DFT results

Bis(ethylbenzene)molybdenum adsorbed on a full inhibitor layer of pyridine (bound by pyridine → C5H4N* + ½ H2; 4.5 per nm²) on clean TiN(100) surface (1.78 nm² supercell) was studied in r2SCAN+rVV10 (remark: its electronic state is in doubt), where its shortest distance from the molecule's C to an inhibitor's H equals 2.64 Å, its height of the precursor's Mo above the undisturbed layer's top heavy atom equals 3.7 Å and its net Bader charge of the adsorbed molecule equals 0.01 e.
Mo(C6H6)2 adsorbed on a full inhibitor layer of bis(dimethylamino)dimethylsilane (bound by SiMe2(NMe2)2 + H* → SiC4H12N* + C2H7N; 2.1 per nm²) on a-SiO₂ slab with 4.1 surface OH per nm² (1.45 nm² supercell) was studied in r2SCAN+rVV10 (remark: one patch of a glass that a learned potential made; the slab has a lower form), where its shortest distance from the molecule's C to an inhibitor's H equals 2.52 Å, its height of the precursor's Mo above the undisturbed layer's top heavy atom equals 1.1 Å and its net Bader charge of the adsorbed molecule equals 0.01 e.
Dicarbonyl(cyclopentadienyl)(ethyl)ruthenium adsorbed on a full inhibitor layer of butanethiol (bound by BuSH → C4H9S* + ½ H2; 5.7 per nm²) on bare Ru(0001) (1.57 nm² cell) was studied in r2SCAN+rVV10, where its shortest distance from the molecule's C to an inhibitor's H equals 2.70 Å, its height of the precursor's Ru above the undisturbed layer's top heavy atom equals 3.0 Å and its net Bader charge of the adsorbed molecule equals 0.00 e.
Tricarbonyl(trimethylenemethane)ruthenium adsorbed on a full inhibitor layer of acetylacetone (enol) (bound by Hacac + OH* → C5H7O2* + H2O; 2.8 per nm²), less one molecule per cell, on Cu2O(100) with 5.6 bridging OH per nm² (a model of copper's native oxide) (1.43 nm² cell) was studied in r2SCAN+rVV10, where its shortest distance from the molecule's C to an inhibitor's H equals 2.54 Å, its height of the precursor's Ru above the undisturbed layer's top heavy atom equals 1.0 Å and its net Bader charge of the adsorbed molecule equals -0.03 e.